r2SCAN predicts that Mg$_3$In$_{13}$ (#38) has a Drude plasma frequency of 6.56 eV, a √⟨v_F²⟩ of 10.5 ×10⁵ m/s, a ρ·λ of 12.9 ×10⁻¹⁶ Ω m², an ω$_p$,min of 6.40 eV, a plasma frequency along the direction where it is highest of 6.72 eV and a ρλ product along the best axis of 12.5 ×10⁻¹⁶ Ω m².
r2SCAN gives Sc$_3$IrGa$_3$ (#12) a Drude plasma frequency of 3.06 eV, a √⟨v_F²⟩ of 3.68 ×10⁵ m/s, a ρ·λ of 20.5 ×10⁻¹⁶ Ω m², an ω$_p$,min of 1.47 eV, a plasma frequency along the direction where it is highest of 4.62 eV and a ρλ product along the best axis of 9.61 ×10⁻¹⁶ Ω m².
r2SCAN predicts that HfNbRu$_2$ (#123) has a Drude plasma frequency of 4.37 eV, a √⟨v_F²⟩ of 3.86 ×10⁵ m/s, a ρ·λ of 11.3 ×10⁻¹⁶ Ω m², an ω$_p$,min of 4.06 eV, a plasma frequency along the direction where it is highest of 4.52 eV and a ρλ product along the best axis of 11.0 ×10⁻¹⁶ Ω m².
r2SCAN gives VFeAl (#107) a Drude plasma frequency of 4.13 eV, a √⟨v_F²⟩ of 3.41 ×10⁵ m/s, a ρ·λ of 10.6 ×10⁻¹⁶ Ω m², an ω$_p$,min of 3.96 eV, a plasma frequency along the direction where it is highest of 4.22 eV and a ρλ product along the best axis of 9.85 ×10⁻¹⁶ Ω m².
r2SCAN gives Fe8Si2B3 (Pmmn) a Drude plasma frequency of 2.71 eV, a √⟨v_F²⟩ of 2.48 ×10⁵ m/s, a ρ·λ of 20.1 ×10⁻¹⁶ Ω m², an ω$_p$,min of 2.48 eV, a plasma frequency along the direction where it is highest of 2.99 eV and a ρλ product along the best axis of 13.9 ×10⁻¹⁶ Ω m².
r2SCAN predicts that Mg$_3$WRh$_4$ (#139) has a Drude plasma frequency of 2.74 eV, a √⟨v_F²⟩ of 4.39 ×10⁵ m/s, a ρ·λ of 30.6 ×10⁻¹⁶ Ω m², an ω$_p$,min of 2.61 eV, a plasma frequency along the direction where it is highest of 2.80 eV and a ρλ product along the best axis of 29.4 ×10⁻¹⁶ Ω m².
r2SCAN predicts that Zr$_8$Fe$_3$Cu (#21) has a Drude plasma frequency of 2.30 eV, a √⟨v_F²⟩ of 1.84 ×10⁵ m/s, a ρ·λ of 19.9 ×10⁻¹⁶ Ω m², an ω$_p$,min of 2.18 eV, a plasma frequency along the direction where it is highest of 2.51 eV and a ρλ product along the best axis of 16.6 ×10⁻¹⁶ Ω m².
r2SCAN predicts that Mn2Pt9In (P4/mmm) has a Drude plasma frequency of 4.67 eV, a √⟨v_F²⟩ of 4.04 ×10⁵ m/s, a ρ·λ of 10.3 ×10⁻¹⁶ Ω m², an ω$_p$,min of 4.17 eV, a plasma frequency along the direction where it is highest of 4.91 eV and a ρλ product along the best axis of 9.40 ×10⁻¹⁶ Ω m².